[harmonic transition-state theory on rev-vdW-DF2] the reaction Rh(C2H4)2(Cp)* → Rh(C2H4)2* + (Cp)* on Rh(211) precovered with 7.3 CO per nm², 1.78 nm² cell (remark: this method missed its lab check on clean surfaces' barriers; only an estimate, as no saddle converged; may be too fast, as any rise to the separated fragments isn't counted): log10 γ (reaction probability per gas-phase collision with the surface, no blocking by the layer, 300 °C) = 0.0
[harmonic transition-state theory on rev-vdW-DF2] the reaction (CH3)2NNH2* → CH3N(CH2)NH2* + H* on Mo(110) precovered with 1.7 C6H6 per nm², 1.75 nm² cell (remark: this method missed its lab check on clean surfaces' barriers; any barrier to entering the layer is left out; may be too fast, as any rise to the separated fragments isn't counted): log10 γ (reaction probability per gas-phase collision with the surface, no blocking by the layer, 300 °C) = 0.0
[harmonic transition-state theory on optB88-vdW//rev-vdW-DF2] reaction Ru(dmbd)(CO)3* → Ru(CH3C(CH)C(CH2)CH3)(CO)3* + H* on Ru(10-15) precovered with 1.2 dmbd per nm², 1.69 nm² cell, dmbd: 2,3-dimethylbutadiene (remark: the same calculation in rev-vdW-DF2 missed its lab check on clean surfaces' barriers; may be too fast, as any rise to the separated fragments isn't counted): log10 γ (reaction probability per gas-phase collision with the surface, no blocking by the layer, 300 °C) = 0.0
[harmonic transition-state theory on RPBE//rev-vdW-DF2] dissociation of WOCl4* into WCl4* and O* on the Si-terminated (112) surface of tetragonal WSi2 precovered with 14.5 Si/nm², 1.24 nm² of surface per periodic cell (remark: the barrier may be too high, as the path starts above the reactants' lowest state; the saddle has no imaginary mode on a rigid slab; the search may have missed a lower arrangement of the layer; further bonds break past the saddle): log10 of the reaction probability per gas-surface collision at 300 °C = -8.4
[harmonic transition-state theory on RPBE//rev-vdW-DF2] the reaction Ir(C2H4)2(acac)* → Ir(C2H4)2* + acac* on Ir(111) precovered with 11.2 Al per nm², 1.61 nm² cell, acac: acetylacetonate (remark: the surface itself rearranges; the search may have missed a lower arrangement of the layer; DFT didn't follow the whole path; may be too fast, as any rise to the separated fragments isn't counted): log10 of the reaction probability per gas-surface collision at 300 °C = 0.0
[harmonic transition-state theory on RPBE//rev-vdW-DF2] dissociation of adsorbed Al(CH3)2Cl into adsorbed Al(CH3)Cl and CH3 on Al-terminated Al3Ti(110) with 6.4 preadsorbed I atoms per nm², 1.4 nm² of surface per periodic cell (remark: the layer has a lower arrangement that the search missed; the barrier may be too high, as the path starts above the reactants' lowest state; the surface itself rearranges; counts from the reactant's rearranged layer; the top may be too high, as its layer is in a higher form than the reactant's; DFT didn't follow the whole path; may be too fast, as any rise to the separated fragments isn't counted): log10 γ (reaction probability per gas-phase collision with the surface, no blocking by the layer, 300 °C) = -35.3
[harmonic transition-state theory on RPBE//rev-vdW-DF2] H loss from adsorbed SiH3CH3 to give SiH2CH3* and H* on the Ni/Si termination of NiSi(111) after preadsorption of 8.6 CO/nm², 1.16 nm² of surface per periodic cell (remark: the surface itself rearranges): log10 γ (reaction probability per gas-phase collision with the surface, no blocking by the layer, 300 °C) = -19.7
[harmonic transition-state theory on RPBE//rev-vdW-DF2] SiH3Cl* dissociation to SiH3* + Cl* over Si-precovered, Si-terminated NiSi2(111) (15.6 adatoms/nm²), 1.15 nm² of surface per periodic cell: log10 of the reaction probability per gas-surface collision at 300 °C = -12.3
[harmonic transition-state theory on r2SCAN+rVV10//rev-vdW-DF2] the reaction NbCl5* → NbCl4* + Cl* on Si-terminated NbSi2(10-12) precovered with 13.7 Si per nm², 1.53 nm² cell (remark: the same calculation in rev-vdW-DF2 missed its lab check on clean surfaces' barriers; the layer has a lower arrangement that the search missed; the surface itself rearranges; may be too fast, as any rise to the separated fragments isn't counted): log10 of the reaction probability per gas-surface collision at 300 °C = 0.0
[harmonic transition-state theory on r2SCAN+rVV10//rev-vdW-DF2] the reaction MoO2Cl2* → MoOCl2* + O* on Si-terminated Mo3Si(110) precovered with 17.7 Mo per nm², 1.35 nm² cell (remark: the same calculation in rev-vdW-DF2 missed its lab check on clean surfaces' barriers; the barrier may be far too high, as the path may not begin at the reactant's lowest pose; may be too fast, as any rise to the separated fragments isn't counted): log10 of the reaction probability per gas-surface collision at 300 °C = 0.0
[harmonic transition-state theory on optB88-vdW//rev-vdW-DF2] the reaction Si2Cl6* → SiCl2SiCl3* + Cl* on Co/Si-terminated CoSi(100) precovered with 20.5 Co per nm², 1.17 nm² cell (remark: the same calculation in rev-vdW-DF2 missed its lab check on clean surfaces' barriers; may be too fast, as any rise to the separated fragments isn't counted; further bonds break past the saddle): log10 of the reaction probability per gas-surface collision at 300 °C = 0.0
[harmonic transition-state theory on r2SCAN+rVV10//rev-vdW-DF2] the reaction RuO4* → RuO3* + O* on Ru/Si-terminated CsCl-type RuSi(110) precovered with 7.2 CH3 per nm², 0.97 nm² cell (remark: the same calculation in rev-vdW-DF2 missed its lab check on clean surfaces' barriers; the surface itself rearranges; no saddle, and the path may rise further; may be too fast, as any rise to the separated fragments isn't counted): log10 γ (reaction probability per gas-phase collision with the surface, no blocking by the layer, 300 °C) = 0.0